Calculated properties

SrNiGe (No. 62), (001) facet, top layer Sr, then Ge; r²SCAN; isotropic part of the surface stress tensor (positive for tension): 0.6 N/m
BaPdSi3 (I4mm), (100) surface, ending in BaPdSi3 over BaPdSi3; r²SCAN; isotropic part of the surface stress tensor (positive for tension): 1.5 N/m
tetragonal Rh2CoSb, (112) facet, top layer Rh2CoSb, then Rh2CoSb; r²SCAN; isotropic part of the surface stress tensor (positive for tension): 2.7 N/m
Y3SiS2 (No. 71), (103) facet, top layer Y3SiS2, then Y3SiS2; r²SCAN; isotropic part of the surface stress tensor (positive for tension): 1.3 N/m